Computed values

With DFT-LDA, we obtain for the (110) surface of MgZnO2 (P4/mmm) (8.5 Å film) an E_vac − E_VBM of 4.86 eV.